Computed values

compound	symmetry	functional	result
Zr₃GeSi₂N₈	Pm	DFT (PBEsol)	formation energy per atom -1.0 eV atom⁻¹
BaLuO₂I	Cmcm	SevenNet-0 (machine-learned potential)	mean atomic volume 26 A^3/atom